Calculated properties

formula & symmetry & functional & result \\
\hline
tetragonal Si$_2$CO$_6$ & No. 141 & r²SCAN & magnetization M 0.00 Bohr magnetons per atom \\
trigonal zinc molybdenum oxide Zn$_3$MoO$_5$ & No. 143 & r²SCAN & calculated bandgap 0.17 eV \\
tetragonal yttrium ruthenium antimonide Y$_3$RuSb$_4$ & No. 129 & r2SCAN+rVV10 & volume per atom 27.4 Å^3/atom \\
trigonal vanadium oxide V$_2$O$_5$ & No. 150 & G0W0@r2SCAN & calculated spin-orbit-corrected G0W0 minimum direct gap 3.99 eV; smallest vertical gap minus band gap by single-shot GW including spin-orbit effects 0.01 eV \\
monoclinic yttrium palladium ruthenium oxide YPdRuO$_5$ & No. 14 & HSE & calculated bandgap 1.64 eV \\
SbO2 & C2 & G0W0@r2SCAN (with r2SCAN's spin-orbit coupling added) & calculated spin-orbit-corrected G0W0 minimum direct gap 4.71 eV; smallest vertical gap minus band gap by single-shot GW including spin-orbit effects 0.10 eV \\
rhombohedral LaBN$_2$ & No. 167 & HSE & calculated bandgap 3.08 eV \\
tetragonal Zr$_4$TaWTc$_4$C$_5$ & No. 99 & r²SCAN & volume per atom 13.4 Å^3/atom \\
monoclinic strontium zinc nickel oxide SrZnNiO$_3$ & No. 11 & r2SCAN+U & volume per atom 12.3 Å^3/atom \\
rhombohedral Mg$_3$SeO$_6$ & No. 148 & r²SCAN & bulk modulus B$_0$ 147 GPa \\
monoclinic rhenium rhodium phosphide ReRhP$_2$ & No. 11 & r2SCAN+rVV10 & theoretical density 10.59 g/cm³; crystal binding energy relative to isolated atoms 5.79 eV per atom; Fermi-level density of states 0.235 per eV per atom \\
monoclinic zirconium tin germanide ZrSnGe$_2$ & No. 12 & r²SCAN & volume per atom 20.9 Å^3/atom \\